Calculations on the (010) In2Al2BAs5 surface (space group Cm) (film 7.9 angstroms in thickness) with HSE06@PBE yield an EA of 4.0 eV.
With DFT (PBEsol), we obtain for the (11-20) CdZnSSe surface (space group R3m) (film 4.1 angstroms in thickness) an EA of 3.7 eV.
With DFT (PBE), we obtain for the (010) ordered Hf0.5Zr0.5O2 surface (space group P21/m) (film 3.6 angstroms in thickness) an EA of 2.5 eV.
Calculations on the (11-20) NaLuS2 surface (space group R-3m) (film 7.7 angstroms in thickness) with r2SCAN meta-GGA yield an EA of 2.3 eV.
With DFT (PBE), we obtain for a (100) film of ZrO2 (about 7 Å thick, with S for the outermost O) an EA of 5.2 eV.
As measured, HfO2 (phase not stated) has an electron affinity of 2.5 eV. Calculations on the (100) surface of HfO2 (space group P42/nmc) (10.8 Å film) with HSE06@PBE yield an EA of 1.5 eV.
With DFT (PBEsol), we obtain for the (001) rocksalt CsCl surface (space group Fm-3m) (film 10.3 angstroms in thickness) an EA of 1.1 eV.
With DFT-LDA, we obtain for the (010) In3PAsSb surface (space group Cm) (film 8.7 angstroms in thickness) an EA of 4.1 eV.